Simulation summary

* rhombohedral RbDyS₂(0001)/cubic GaAs(111)B interface: r2SCAN+rVV10 work of separation 0.614 J/m², minimum interfacial distance 2.23 angstrom, interface dipole potential step ΔV -4.95 eV
* hexagonal Hf₂S(0001)/trigonal SrGeTeO₆(0001) interface: r2SCAN+rVV10 (remark: this method failed a lab check: work of separation) work of separation 0.404 J/m²
* orthorhombic CaMnO₃(010)/tetragonal K₂HgO₂(001) interface: r2SCAN+rVV10 work of separation 1.69 J/m², minimum interfacial distance 2.04 angstrom, interface dipole potential step ΔV 4.91 eV
* cubic PbTiO₃(100)/tetragonal LaCuOSe(101) interface, lattice match 2: r2SCAN+rVV10 work of separation 1.46 J/m², minimum interfacial distance 1.85 angstrom, interface dipole potential step ΔV 1.15 eV
* Im-3m Ta(100) on R-3 CaPtF6(11-20): r2SCAN+rVV10 (remark: this method failed a lab check: work of separation) work of separation 5.31 J/m²
* P4/nmm LaOBr(001) on P63/mmc MoTe2(0001): r2SCAN+rVV10 work of separation 0.239 J/m², minimum interfacial distance 3.84 angstrom, interface dipole potential step ΔV -0.108 eV
* orthorhombic Bi₂TeO₆(110)/rhombohedral MgAl₂Se₄(0001) interface: r2SCAN+rVV10 work of separation 0.260 J/m², minimum interfacial distance 3.19 angstrom, interface dipole potential step ΔV 0.0354 eV
* cubic InSb(110)/cubic Si(110) interface, lattice match 3: r2SCAN+rVV10 work of separation 1.50 J/m², minimum interfacial distance 2.55 angstrom, interface dipole potential step ΔV -0.783 eV
* hexagonal CuScO₂(112̄0)/cubic SrTiO₃(100) interface: r2SCAN+rVV10 work of separation 1.59 J/m², minimum interfacial distance 2.06 angstrom, interface dipole potential step ΔV 1.45 eV
* cubic Cu(110)/orthorhombic Co₂Si(100) interface, lattice match 4: r2SCAN+rVV10 work of separation 4.25 J/m², minimum interfacial distance 2.29 angstrom, junction contact potential 0.482 eV
* I41/amd Zr9S2(110) on I4/mcm Ta2B(101): r2SCAN+rVV10 work of separation 4.33 J/m², minimum interfacial distance 2.36 angstrom, junction contact potential -0.160 eV
* tetragonal AgIn₅Se₈(001)/cubic ZnSe(100) interface, lattice match 2: r2SCAN+rVV10 work of separation 0.711 J/m², minimum interfacial distance 2.56 angstrom, interface dipole potential step ΔV -1.09 eV